Computed values

- hexagonal RbScTe2 (P6_3/mmc, no. 194): DFT-HSE06 computed largest Eg near the Fermi energy 1.680 eV, computed electronic gap between occupied and empty levels 1.680 eV